DFT results

Crystal, Symmetry, Functional, Volume [Å³ per atom]
hafnium tungsten carbide (HfWC2), R-3m, MACE-MPA-0 (machine-learned potential), 11